Simulation summary

We ran HSE06@PBE on a nanosheet of trigonal ordered GaSe₀.₅S₀.₅ [No. 156] (1 monolayer) (remark: doubtful) and found that its ionization potential is 6.72 eV.
We ran DFT-PBE on the (110) face of tetragonal Ti₄CN₃ [No. 123] (6.4 Å thick) and found that its mean distance to the nearest neighbour is 2.067 Å, its distance between the film's outermost nuclei is 4.459 Å and its shortest distance between two atoms is 1.989 Å.
When tetragonal intermetallic VFe₂Co [No. 123] is calculated with DFT-PBEsol (remark: doubtful), the elastic constant C12 is 179.2 GPa, the elastic constant C13 is 168.1 GPa, the elastic constant C33 is 322.4 GPa, the elastic constant C44 is 114.4 GPa and the largest spin moment on one atom is 1.787 μB.
We ran SevenNet-0 (machine-learned potential) on neutral V_Co in monoclinic intermetallic HfCo₄Al₈ [No. 12] (26 atoms per supercell, pure elements as reference) and found that its formation energy is 1.53 eV.